crystal	system	functional	Hirshfeld charge on Sb [e]	net charge on the silyl ligand from Hirshfeld analysis [e]	Hirshfeld spin on Sb	Hirshfeld spin on the silyl ligand
gaseous Sb(SiH3)⁺	doublet, cation of: (silyl)antimony	ωB97X-D3(BJ)	0.74	0.26	0.93	0.07